Calculated properties

2H-AlN, C on the N site complexed with Hf on the Al site (C_N–Hf_Al), ground-state configuration in each charge state | HSE06 (remark: not checked against measurements) | ΔE_f (q = +1, E_F = E_VBM) at a hydrostatic volume change ΔV/V_0 = -1.5% 219 meV | ΔE_f (q = +1, E_F = E_VBM) at a hydrostatic volume change ΔV/V_0 = +1.5% -211 meV | formation enthalpy change of the defect in charge state +1 with -2% equibiaxial strain in the (001) plane, Fermi energy at the valence-band edge 482 meV | formation enthalpy change of the defect in charge state +1 with +2% equibiaxial strain in the (001) plane, Fermi energy at the valence-band edge -479 meV | formation energy at -1% strain under [100] uniaxial stress relative to the unstrained crystal, charge state +1, energetically most favourable orientation, Fermi level at the valence band maximum 80 meV | formation energy at +1% strain under [100] uniaxial stress relative to the unstrained crystal, charge state +1, energetically most favourable orientation, Fermi level at the valence band maximum -84 meV
TaB2 in #191, vacancy-mediated migration of Ni, substitutional on the Ta site, paired with V_Ta | r2SCAN (remark: not checked against measurements; the ideal crystal is unstable in this method; activation energies built on it missed their lab check) | E_m in the (001) plane 4.91 eV | upper-bound activation energy for migration in three dimensions 7.69 eV | maximum saddle-point energy of the dopant-moving jumps, with the lowest dopant–vacancy pair as zero 4.91 eV
bare monoclinic ZrO2(001), ordered monolayer of the phosphonic acid C8H19O3P (R-PO(OH)2 → RPO3H* + H*, R = octyl, H* on a surface anion), 3.73 molecules per nm², 1 per cell | rev-vdW-DF2 | count of tail torsion angles in the gauche state 0 per cell | avg. no. of bonds to substrate 3 per molecule | average O–Zr bond length (molecule–surface) 2.27 Å
a-GaZnO (Ga:Zn = 1:1), Ga atom (neighbours O at 1.82, 1.83 and 1.93 Å; H at 1.63 Å; nearest metal Ga at 3.05 Å; 1.63 Å from the defect) at an O vacancy holding one H (charge +1; as H on metal; the missing O was bonded to 1 Ga and 2 Zn; nearest metals Ga at 1.7 Å, Zn at 2.0 Å, Zn at 2.2 Å, Zn at 2.9 Å and Zn at 3.8 Å) | r2SCAN (remark: such values missed their lab check; a learned potential made the glass) | ⁷¹Ga C_Q 15.4 MHz | η (EFG) 0.59